Calculated properties

formula & system & theory & remark & result \\
\hline
ferroelectric orthorhombic (Pca2_1) Hf0.5Zr0.5O2(111) sandwiched between short-circuited Pt(111) electrodes & 6 cation planes thick, ordered alloy, fcc Pt strained to fit the film, abrupt single-domain model, polarization counted from cubic fluorite, polarized from bottom to top, with one O vacancy just under cation plane 3 from the bottom (by its place in the cubic fluorite), on a site that is fourfold in the bulk, one per 45 Å², neutral cell & r²SCAN+rVV10 & not checked against measurements; an electrode reconstructed & defect-induced Bader electron gain of the bottom electrode's own atoms 1.00; number of electrons accepted from the defect by the atoms of the top electrode itself, from Bader charge analysis -0.06 \\
polar Pca2_1 ZrO2(001) slab between the (110) faces of two platinum electrodes shorted together & 8 cation planes thick, fcc Pt strained to fit the film, abrupt single-domain model, polarization counted from cubic fluorite, polarized from bottom to top, with one O moved from the film's outermost layer into the electrode at the bottom interface, one per 80 Å², neutral cell & r²SCAN+rVV10 & not checked against measurements; the electrode is strained by up to 5.3%; an electrode reconstructed; the defect may be spread over several sites & defect-induced Bader electron gain of the bottom electrode's own atoms 0.06; number of electrons accepted from the defect by the atoms of the top electrode itself, from Bader charge analysis -0.01; q_Bader of the moved O -0.80 e; depth of the moved O inside the electrode, from its first metal plane 1.36 Å \\
ferroelectric orthorhombic (Pca2_1) Hf0.5Zr0.5O2(111) sandwiched between short-circuited Ir(111) electrodes & 6 cation planes thick, ordered alloy, fcc Ir strained to fit the film, abrupt single-domain model, polarization counted from cubic fluorite, polarized from bottom to top, with one O vacancy just under cation plane 2 from the bottom (by its place in the cubic fluorite), on a site that is fourfold in the bulk, one per 45 Å², neutral cell & r²SCAN+rVV10 & not checked against measurements & defect-induced Bader electron gain of the bottom electrode's own atoms 1.01; number of electrons accepted from the defect by the atoms of the top electrode itself, from Bader charge analysis -0.08 \\
polar Pca2_1 Hf0.5Zr0.5O2(001) slab between the (111) faces of two copper electrodes shorted together & 8 cation planes thick, ordered alloy, fcc Cu strained to fit the film, abrupt single-domain model, polarization counted from cubic fluorite, polarized from bottom to top, with one O moved from the film's outermost layer into the electrode at the top interface, one per 79 Å², neutral cell & r²SCAN+rVV10 & not checked against measurements & defect-induced Bader electron gain of the bottom electrode's own atoms 0.01; number of electrons accepted from the defect by the atoms of the top electrode itself, from Bader charge analysis -0.15; q_Bader of the moved O -1.09 e; depth of the moved O inside the electrode, from its first metal plane 0.52 Å \\
a shorted capacitor of polar (Pca21) Hf0.5Zr0.5O2 (001) between Mo(110) electrodes & 8 cation planes thick, ordered alloy, bcc Mo strained to fit the film, abrupt single-domain model, polarization counted from cubic fluorite, polarized from bottom to top, with one added O atom between cation planes 6 and 7 from the bottom, one per 79 Å², neutral cell & r²SCAN+rVV10 & not checked against measurements & defect-induced Bader electron gain of the bottom electrode's own atoms -0.09; number of electrons accepted from the defect by the atoms of the top electrode itself, from Bader charge analysis -0.46; Bader charge of the added O -1.26 e \\